Compound	Space group	Functional	Mean imaginary dielectric constant ε₂ due to interband transitions at wavelengths of 800 to 2500 nm
SrY2Ge2	P4/mbm	DFT (r2SCAN)	17